First-principles data

With r²SCAN, we obtain for orthorhombic Cr1 O4 Sb1 (Cmmm, No. 65) a formation energy of -1.99 eV atom⁻¹.
With GGA-PBEsol, we obtain for tetragonal C4 Ti1 Zr4 (I4/m, No. 87) a volume of 13.6 Å^3/atom.
Calculations on triclinic C4H8N2O2Se (P-1, No. 2) ((010)-plane biaxial strain: -0.5%) with r2SCAN+D3(BJ) (remark: doubtful) yield a m_h* (harmonic average over directions) of 3.393 mₑ.
With r²SCAN, we obtain for cubic Ba1 Fe1 O6 Sc1 Sr1 (F-43m, No. 216) (remark: not the ground state) a K_0 of 163 GPa.